* monoclinic hafnia [P2_1/c], (Nb_Hf + Zr_Hf) complex, charge -1, spin 1, about C1 symmetry, nucleus: Hf with 7 O at 2.06 to 2.25 Å, 3.39 Å from the atom with the most spin: PBEsol on HSE06 geometries (remark: hardly checked against measurements for such a metal; the isotropic part lacks core polarization) isotropic ¹⁷⁷Hf hyperfine coupling a 8.16 MHz, axial ¹⁷⁷Hf hyperfine coupling b (A∥ = a + 2b) -0.16 MHz